Computed values

crystal	symmetry	theory	phonon-limited resistivity at 300 K along the best direction [μΩ cm]	ratio of the highest to the lowest resistivity by direction	phonon-limited resistivity at 77 K by Ziman's formula [μΩ cm]	rise of the phonon-limited resistivity with temperature at 300 K [% per K]	Drude lifetime of the electrons at 300 K [fs]	plasma energy in PBEsol [eV]
LiSbTh	No. 139	GGA-PBEsol	31.05	1.23	5.72	0.36	15.3	3.10